SrAg2O2 (space group I41/amd)
functional: HSE06 hybrid DFT
computed band gap: 2.66 eV

alpha-Bi$_{2}$O$_{2}$(SeO$_{3}$)
functional: HSE06 hybrid DFT
computed band gap: 4.22 eV

chalcopyrite silver aluminum telluride
functional: evGW0
computed band gap: 2.47 eV
lab value: band gap = 2.35 eV (chalcopyrite)

Bi(HSeO$_{3}$)(SeO$_{3}$) (space group No. 9)
functional: DD-r²SCANH with spin-orbit coupling
computed band gap: 5.74 eV